Simulation summary

- ZrO₂ in the polar orthorhombic Pca2_1 structure with La replacing 3.12% and Sc replacing 3.12% of the cations, charge-balanced by vacancies on 1.56% of the O sites, no applied stress, random alloy modelled by one Zr₃₀LaScO₆₃ SQS, single-domain, axis convention: 1 the longest axis, 3 parallel to P on the fluorite-referenced branch: LDA (remark: not checked against measurements) piezoelectric coefficient e33 -1.79 C m⁻², piezoelectric coefficient e31 -1.03 C m⁻², piezoelectric coefficient e32 -1.85 C m⁻², piezoelectric coefficient e15 -0.15 C m⁻², piezoelectric coefficient e24 0.71 C m⁻²
- α-Al₂O₃, H in an interstitial position neighboring Hf at the Al position, charge +1, spin 1/2, about C1 symmetry, nucleus: Al with 6 O at 1.84 to 2.01 Å, 3.49 Å from the atom with the most spin: HSE06 (remark: this charge is never the stable one; the isotropic part lacks core polarization) isotropic ²⁷Al HFCC 5.35 MHz, b(²⁷Al) = (A_∥ − A_iso)/2 1.02 MHz